Task: estimate the r²SCAN+rVV10 result for the band of the bend of NH bonded to two Si (mixed with the wag of NH2 bonded to Si; the lower in wavenumber of 2 such; 9 modes per cell) on β-Si3N4(0001) with 6.0 NH2 and 6.0 NH per nm² (1.5 nm² cell) (remark: such values missed their lab check in r2SCAN+rVV10).
Answer: harmonic wavenumber of the band's lowest mode 771 cm-1 and harmonic wavenumber of the band's highest mode 790 cm-1